First-principles data

Nb7W6O30 in P3, #143; PBEsol; electronic density of states near the Fermi level (within about 0.4 eV): 0.414 states/eV per atom
VTi5Al2 in R-3m, #166; MACE-MPA-0 (machine-learned potential); min. optical phonon freq. at Γ (imag. as negative): 86.37 1/cm
YAsO4 in P2_1/c, #14; vdW-DF-cx (remark: doubtful: it includes the strain energy of another functional's geometry); enthalpy of formation: -2.23 eV/atom
Y3Ru2In in P4/mmm, #123, +1% uniaxial strain along [100]; HSE06; theoretical VBM–CBM gap: 0.00 eV
POI3 in Pmn2_1, #31, +1.5% uniaxial strain along [001]; optPBE-vdW (remark: doubtful: the differences between the cells may be largely numerical noise or rounding); theoretical Eg (direct): 2.183 eV
Co4AgRu5 in P4/mmm; PBEsol; volume: 12.4 Å3/atom
Ti2O3 in Ia-3, #206, on the lattice of Mn2O3; PBEsol; magnetic moment per atom: 0.33 μB/atom
Y3Fe2B2N3 in I4/mmm, #139, no spin; optB86b-vdW; theoretical VBM–CBM gap: 0.00 eV
Zr2Ni3 in Cmce, #64; r²SCAN; enthalpy of formation: -0.38 eV/atom
VFeCoNi in Pmmm, #47, on the lattice of VFeCoAg; MVS (remark: doubtful); electronic density of states near the Fermi level (within about 0.2 eV): 0.737 states/eV per atom; mean Fermi velocity ⟨vF⟩: 2.417 10⁵ m/s; spin polarization near the Fermi level: -78.51 %; largest local spin magnetic moment μ_spin: 2.668 μB
Cs4Te3Se in Pm; revTPSS; enthalpy of formation: -0.97 eV/atom
K2InBiI6 in R3, #146; PBEsol; theoretical VBM–CBM gap: 0.88 eV